AlGaNAs [R3m], Si dopant on a Ga site, 1 in 7 by PET-OMat-S (machine-learned potential) -> energy of substitution -0.26 eV
TiS2 [P-3m1] by WC -> average electron speed at the Fermi level 3.467 10⁵ m/s
NbNO [C2/m] by DFT-PBEsol -> density ρ 5.090 g/cc, average nearest-neighbour interatomic distance 1.928 Å, lattice constant a 13.02 Å, b 3.848 Å, cell parameter along the c axis 6.725 Å, interaxial angle β in the conventional cell 107.8 °
AlNiRuTi [P4mm], (110)-oriented surface, 6.5 Å film by PET-OMat-S (machine-learned potential) -> surface formation energy 1.92 J/m²
Ga₇AlPt₄ [P-43m] by MACE-MPA-0 (machine-learned potential) -> volume per atom 18.0 Å^3/atom
Zr₃Hf₃C₄N₂ [P321] by DFT-PBEsol -> calculated energy gap 0.00 eV
RuTiO₄, (010) slab, about 13 Å thick ({110} on the underlying tetragonal axes) by DFT-r2SCAN -> mean density of states in a window of roughly ±0.2 eV centred on E_F 0.336 states/eV per atom, spin polarization near E_F -76.01 %, largest atomic spin magnetic moment 1.111 μ_B
NbTaN₂ [Pm], neutral Nb-site vacancy (site 2 of 3), 24-atom cell, from the pure elements by SevenNet-l3i5 (machine-learned potential) -> defect formation energy 3.36 eV
GeSiO₄ [P-42₁m], (001)-oriented surface, 11.1 Å film by optB88-vdW -> valence band maximum below the vacuum level 6.42 eV
PdPtSi₂ [P2₁/m] by PET-OMAD-S (machine-learned potential) -> lowest optical phonon frequency at Γ (imaginary shown as negative) 59.19 cm⁻¹
TaHfC₂ [P4/mmm], P dopant on a C site (next to 2 Hf and 4 Ta), 1 in 16 by DFT-r2SCAN -> energy of substitution 1.52 eV
AgAu₃Pd₂ [C2/m], (100)-oriented surface, 4.6 Å film by DFT-PBEsol (remark: doubtful) -> vacuum work function 5.41 eV